Compound	Case	Method	Result
neutral complex [Hf(C4H5NO4)(OH)2(H2O)3] in water	dodecahedral, singlet, ligand bound by 1 amine N and 2 carboxyl O; ligand, in any protonation state: iminodiacetate	ωB97M-V/SMD//B3LYP-D4 with no outer waters	ε_HOMO -10.002 eV; LUMO energy level (E_LUMO, potentially a diffuse state) 0.603 eV; Gibbs energy of solvation in a continuum solvent -242.2 kJ/mol; μ 10.70 D
[Ru(C2H3N3)2(OH)(H2O)3]²⁺(aq)	octahedral, doublet, ligand bound by 2 ring N, protonated at ring N ×2; ligand, in any protonation state: 1,2,4-triazole	ωB97M-V/SMD//B3LYP-D4 with no outer waters	ε_HOMO -9.475 eV; LUMO energy level (E_LUMO, potentially a diffuse state) -0.896 eV; Gibbs energy of solvation in a continuum solvent -788.1 kJ/mol; μ about the COM 8.44 D
neutral complex [VO(C2H6O7P2)(H2O)3] in water	distorted octahedral, doublet, ligand bound by 2 phosphoryl O, protonated at alcohol O and phosphoryl O ×2; ligand, in any protonation state: 1-hydroxyethane-1,1-diphosphonate	ωB97M-V/SMD//B3LYP-D4 with no outer waters	ε_HOMO -9.911 eV; LUMO energy level (E_LUMO, potentially a diffuse state) 0.338 eV; Gibbs energy of solvation in a continuum solvent -319.6 kJ/mol; μ 21.97 D
neutral complex [Hf(H2P2O7)(OH)2(H2O)4] in water	capped trigonal prismatic, singlet, ligand bound by 1 phosphoryl O, protonated at phosphoryl O ×2; ligand, in any protonation state: pyrophosphate	ωB97M-V/SMD//B3LYP-D4 with no outer waters	ε_HOMO -10.727 eV; LUMO energy level (E_LUMO, potentially a diffuse state) 0.579 eV; Gibbs energy of solvation in a continuum solvent -238.4 kJ/mol; μ 11.20 D
aqueous [TeO(C2H3O2)2(OH)3]⁻	octahedral, singlet, ligand bound by 2 carboxyl O; ligand, in any protonation state: acetate	ωB97M-V/SMD//B3LYP-D4 with no outer waters	ε_HOMO -10.531 eV; LUMO energy level (E_LUMO, potentially a diffuse state) -0.546 eV; Gibbs energy of solvation in a continuum solvent -287.0 kJ/mol; μ about the COM 12.67 D
monocation [VO(H2PO4)(H3PO4)(OH)(H2O)2]⁺ in water solution	distorted octahedral, singlet, ligand bound by 2 phosphoryl O, protonated at phosphoryl O ×5; ligand, in any protonation state: phosphate	ωB97M-V/SMD//B3LYP-D4 with no outer waters	ε_HOMO -11.517 eV; LUMO energy level (E_LUMO, potentially a diffuse state) -1.671 eV; Gibbs energy of solvation in a continuum solvent -347.6 kJ/mol; μ about the COM 13.99 D
[MoOF(OH)3(H2O)]− in water	distorted octahedral, S = 1/2	ωB97M-V/SMD//B3LYP-D4 with no outer waters	ε_HOMO -8.327 eV; LUMO energy level (E_LUMO, potentially a diffuse state) 0.730 eV; Gibbs energy of solvation in a continuum solvent -327.6 kJ/mol; μ about the COM 9.54 D
[Fe(C2H7NO)2(H2O)2]²⁺(aq)	octahedral, quintet, ligand bound by 2 alcohol OH and 2 amine N, protonated at coordinated alcohol O ×2; ligand, in any protonation state: ethanolamine	ωB97M-V/SMD//B3LYP-D4 with no outer waters	ε_HOMO -8.656 eV; LUMO energy level (E_LUMO, potentially a diffuse state) 0.543 eV; Gibbs energy of solvation in a continuum solvent -789.5 kJ/mol; μ about the COM 0.96 D